Calculated properties

r2SCAN+rVV10 shifted to the HSE06 gap predicts that Ba2N2S (space group C2/c) has a calculated offset of the absorption onset above the band gap of 0.23 eV, an energy at which direct absorption first reaches 10 per micrometre of 1.73 eV and a η<sub>max</sub> of an ideal 0.5 μm thick solar cell (direct transitions only) of 25.9 %.

r2SCAN shifted to the HSE06 gap with spin–orbit coupling predicts that rhombohedral cesium thallium lead bromide CsTlPb<sub>2</sub>Br<sub>6</sub> (space group R3, No. 146) has a calculated offset of the absorption onset above the band gap of 0.06 eV, an energy at which direct absorption first reaches 10 per micrometre of 2.88 eV, a 589 nm absorption coefficient due to k-conserving transitions of 1.9 per μm and a η<sub>max</sub> of an ideal 0.5 μm thick solar cell (direct transitions only) of 23.9 %.

r2SCAN+U shifted to the HSE06 gap gives trigonal barium manganese tin oxide Ba<sub>3</sub>MnSn<sub>2</sub>O<sub>9</sub> (space group P-3m1, No. 164) a calculated offset of the absorption onset above the band gap of 0.55 eV, an energy at which direct absorption first reaches 10 per micrometre of 2.98 eV, a 589 nm absorption coefficient due to k-conserving transitions of 0.00 per μm and a η<sub>max</sub> of an ideal 0.5 μm thick solar cell (direct transitions only) of 8.5 %.

r2SCAN shifted to the HSE06 gap predicts that monoclinic strontium gallium osmium oxide SrGaOsO<sub>5</sub> (space group C2/c, No. 15) has a calculated offset of the absorption onset above the band gap of 0.09 eV, an energy at which direct absorption first reaches 10 per micrometre of 2.64 eV, a 589 nm absorption coefficient due to k-conserving transitions of 0.00 per μm and a η<sub>max</sub> of an ideal 0.5 μm thick solar cell (direct transitions only) of 10.2 %.